Computed values

formula, symmetry, case, method, remark, fault energy [mJ/m²]
silicon carbide, P63mc, "(0001) double Shockley stacking fault (6,2), 4H polytype, Zhdanov numbers counted towards the Si face, under 2% tensile biaxial strain in the plane", HSE06 on r2SCAN geometries, not checked against measurements, -10.0
boron nitride, F-43m, "(110) antiphase boundary, after sliding sideways from the ideal structure, under 3% compressive strain along the plane's normal, counting the work against that constant stress", LDA on r2SCAN geometries, not checked against measurements, 6171
aluminum nitride, P63mc, "I2 stacking fault on (0001), with 2×10²⁰ free electrons per cm³", LDA on r2SCAN geometries, not checked against measurements, 118
indium(III) arsenide, F-43m, "(111) coherent twin boundary, a rotation twin, with 2×10²⁰ free holes per cm³", LDA on r2SCAN geometries, not checked against measurements, 17.2
scandium trialuminide, Pm-3m, "(111) coherent twin boundary, under 2% tensile biaxial strain in the plane", PBEsol on r2SCAN geometries, not checked against measurements, 46.2
aluminum arsenide, F-43m, (111) ISF, HSE06 on r2SCAN geometries, -, 23.5
zinc telluride, F-43m, "four-layer hexagonal inclusion on (111), both faces together", PBEsol on r2SCAN geometries, not checked against measurements, 44.8
beryllia, P63mc, "(0001) lamella of four cubic-stacked layers, both faces together", PBEsol on r2SCAN geometries, not checked against measurements, 144
indium(III) phosphide, P63mc, I2 stacking fault on (0001), r2SCAN with an RPA correction, -, -19.7
gallium(III) phosphide, F-43m, "(111) ISF, under 2% tensile biaxial strain in the plane", DFT-r2SCAN, not checked against measurements, 63.2